PBE run on ordered InAs0.2Sb0.8 in R3m, point defect Te_Sb (site 3 of 4), 8.33% Te substitution finished: density of states within about 0.4 eV of the Fermi level = 0.118 states/eV per atom
MACE-MPA-0 (machine-learned potential) run on ordered La2Hf0.5Ti1.5O7 in R-3m finished: shear modulus (Hill average) = 84.25 GPa, Young's modulus (Hill average) = 218.5 GPa, highest zone-centre vibration of the computed cell = 695.4 cm⁻¹, energy of mixing from La2Ti2O7 and La2Hf2O7 in the Fd-3m structure = 0.563 meV/atom, Poisson's ratio (Hill average) = 0.297, longitudinal speed of sound in a polycrystal = 6.854 km/s
LDA run on TiSnS3Se in Pm (remark: doubtful: it includes the strain energy of another functional's geometry) finished: energy of formation = -0.85 eV/atom
PBE run on HfZrCN in P3m1, neutral point defect v_N, 36-atom host supercell, chemical potentials taken from the elemental phases (remark: doubtful: it includes the strain energy of another functional's geometry) finished: defect formation energy = 2.48 eV
MACE-MPA-0 (machine-learned potential) run on intermetallic InAl5 in C2/m finished: volume = 18.1 Å³/atom
PBEsol run on FeB-type lanthanum monosilicide finished: density of states within about 0.4 eV of the Fermi level = 0.809 states/eV per atom
LDA (VWN)+U run on CdCl2-type cobaltous chloride, ultrathin sheet, 1L nanosheet finished: largest spin moment on one atom = 2.664 μB
r2SCAN run on Hf2S3Se in P3m1, Cl substituting for S (site 3 of 3), 1 in 12 (remark: doubtful: the moment doesn't fit the electron count, so bands are partly filled on this k-mesh) finished: net spin moment of the cell = 0.548 μB, largest spin moment on one atom = 0.067 μB
PBEsol run on titanium vanadium oxide Ti3VO8 in C2/m finished: largest spin moment on one atom = 0.658 μB
AM05 run on potassium nickel sulfide KNiS2 in C2/c, (001) face, 10.2-Å-thick slab finished: density of states within about 0.2 eV of the Fermi level = 0.788 states/eV per atom
PBEsol run on (0001)-oriented hexagonal-diamond germanium surface in P63/mmc, 13.2 Å layer with hydrogen surface passivation finished: surface energy relative to the bulk and H2 molecules = 0.311 J/m²
PBE+D3(BJ) run on (100)-oriented ordered Mg0.6Zn0.4O surface in C2/m, 8.7-Å-thick slab finished: work function = 5.25 eV